Computed values

formula  system  theory  remark  result
C-type yttrium(III) oxide  yttrium vacancy defect next to a substitutional fluorine impurity at the oxygen site (Vac_Y–F_O), charge -1, spin 1/2, on the Y site with 6 O at a mean 2.28 Å, about C1 symmetry, nucleus: Y with 6 O at 2.21 to 2.37 Å, 2.28 Å from the atom with the most spin  HSE  this charge is never the stable one; the isotropic part lacks core polarization  ⁸⁹Y principal hyperfine coupling constant (smallest in magnitude) 7.27 MHz; yttrium-89 principal hyperfine coupling of intermediate magnitude 7.62 MHz; ⁸⁹Y principal hyperfine coupling constant (largest in magnitude) 7.91 MHz
gas-phase dissociative electron attachment e⁻ + NbCl5(NHMe2) → NbCl4(NHMe2) + Cl⁻  -  PBE0-D3(BJ)//ωB97X-D3(BJ)  not checked against measurements  reaction threshold energy from thermochemistry at 0 K -0.64 eV
adsorbate-free (100) surface of Si0.5Ge0.5 with p(2×2)-ordered tilted dimers  O atom (bonded to H and O) of intact adsorbed H2O2, θ = 0.82 nm⁻²  r2SCAN ΔSCF on r2SCAN+rVV10 geometries  not checked against measurements; one random arrangement of the alloy; at best metastable, as a reacted form is lower; less sure, as electrons probably drifted into a level that the hole pulls down  chemical shift ΔE_b of the O 1s photoelectron line, referred to O attached to H and a second O in gas-phase H2O2 -3.58 eV; final-state (core-hole screening) contribution to ΔE_B(O 1s), ref. O bonded to H and O in gaseous H2O2 -5.05 eV
overall reaction Ni(CO)4(g) + 4 N2O(g) → Ni(s) + 4 CO2(g) + 4 N2(g)  -  ωB97M-V with measured sublimation enthalpies  this method missed its lab check  enthalpy change of the reaction at 298 K -14.52 eV
amorphous gallium zinc oxide with an atomic Ga:Zn ratio of 5:1  O atom (neighbours Ga at 1.85 Å (which has 5 O), Ga at 1.90 Å (3 O), Zn at 1.97 Å (5 O); 3.24 Å from the defect) at an O vacancy (charge 0; the missing O was bonded to 3 Ga; nearest metals Ga at 1.5 Å, Ga at 1.7 Å, Ga at 2.9 Å, Ga at 3.0 Å and Zn at 3.5 Å)  r2SCAN with half a core hole  such values missed their lab check; a learned potential made the glass  O K-edge absorption onset shift relative to the same atom without the defect -0.46 eV; O K-edge XAS centroid shift vs. the same atom in the defect-free structure 0.05 eV
SH/H-terminated Ge(100)-(2×1), one SH and one H per dimer, with the SH groups all on one side of the row  etch step (*Ge)2(*GeH)Ge(SH) + HF(g) → (*Ge)(*GeH)GeF(SH) + *GeH (HF breaking the Ge-Ge back bond), site Ge starting with bonds to S at 2.26 Å and to Ge at 2.45, 2.46, 2.50 Å, 1.28 nm² cell  transition-state theory on HSE06-D3(BJ)//r2SCAN+rVV10  r2SCAN+rVV10 missed its lab check on barriers; a lower path may exist  log10 r (r in s⁻¹ per free site) from the gas phase at 1 Torr, 25 °C -24.3; log10 r (r in s⁻¹ per free site) from the gas phase at 1 Torr, 250 °C -12.7; log10 r (r in s⁻¹ per free site) from the gas phase at 1 Torr, 600 °C -6.4; log10 of the rate constant (s⁻¹) from the adsorbed state at 25 °C -21.3; log10 of the rate constant (s⁻¹) from the adsorbed state at 250 °C -6.8; log10 of the rate constant (s⁻¹) from the adsorbed state at 600 °C 0.9
an intermediate of the gas-phase ligand exchange W(CH3)3Br2 + Al(CH3)3 → W(CH3)4Br + Al(CH3)2Br  doublet, with both the old and the new bonds  ωB97X-D3(BJ) (ωB97X-V for some structures)  -  ΔS with respect to the free reactants at 298 K and 1 bar -204.5 J/(mol K)
aqueous [Pd(C2H7NO)2]²⁺  square planar, singlet, ligand bound by 2 alcohol OH and 2 amine N, protonated at coordinated alcohol O ×2; ligand, in any protonation state: ethanolamine  B3LYP-D4/C-PCM with no outer waters  -  O–H bond length for the most positively charged H 0.974 Å; zero-point energy (ZPE) 539.9 kJ/mol; coordination number of Pd 4
chlorinated m-HfO2(-111) with 2.3 terminal Cl and 6.9 bridging Cl per nm²  recoil ejection of O from the surface, 13.65 eV O recoil perpendicular to and away from the surface, site 3.14 Å below the outermost atom, 4 O–Hf surface bonds, cell area 1.31 nm², 0 K, one run  r2SCAN molecular dynamics  -  upward displacement of the O atom at 4.25 fs 0.54 Å; upward displacement of the O atom at 8.78 fs 1.07 Å; upward displacement of the O atom at 13.02 fs 1.52 Å; upward displacement of the O atom at 19.13 fs 2.05 Å; upward displacement of the O atom at 26.32 fs 2.58 Å; upward displacement of the O atom at 32.56 fs 3.02 Å
amorphous oxide with a metal composition of In:Ga:Zn = 1:3:6  Zn atom (bonded to 4 O; 2.91 Å from the defect) at an O vacancy holding one H (charge +1; as H on metal; the missing O was bonded to 1 Ga and 3 Zn; nearest metals Zn at 1.8 Å, Zn at 1.8 Å, Zn at 2.7 Å, Zn at 2.9 Å and Ga at 2.9 Å)  HSE06 on r2SCAN geometries  such values missed their lab check; a learned potential made the glass; includes a lasting rearrangement of the glass; the sign means little, as η is near 1  QCC C_Q for Zn-67 -12.4 MHz
Hf_Mo defect near the amorphous HfO2/1L MoS2 interface  3.0 Å inside the 1L-MoS2 from interface 2, site with 6 bonds to S  r2SCAN+rVV10  one site in one model; shallow levels aren't counted; a broken-symmetry spin state  energetically favored charge state with E_F at the top of the valence band of monolayer MoS2 0.00 e; q_stable (E_F = E_CBM of monolayer MoS2) -2 e
SiCl4 adsorbed on Si-terminated CoSi2(111) precovered with 1.8 PF3 per nm²  1.12 nm² cell  RPBE//rev-vdW-DF2  the same calculation in rev-vdW-DF2 missed its lab check on clean surfaces  energy of adsorption (negative = exothermic) 0.24 eV; E_ads − E_ads(clean surface), positive if weaker 0.01 eV